Simulation summary

According to r2SCAN meta-GGA, an O atom (bonded to 1 In, 1 Ga and 1 Zn; 2.90 Å from the defect) at an O vacancy holding two H (charge +2; as one H on metal and a hydroxyl; the missing O was bonded to 3 In and 1 Ga; nearest metals Ga at 1.9 Å, In at 2.3 Å, In at 2.4 Å, In at 2.6 Å and In at 3.5 Å) in low-density amorphous structure of InGaZnO4 at 5.53 grams per cubic centimetre (remark: such values missed their lab check; a learned potential made the glass; includes a lasting rearrangement of the glass) has a NQCC C_Q for ¹⁷O of 5.59 MHz and an asymmetry parameter of the nuclear quadrupole interaction of 0.37.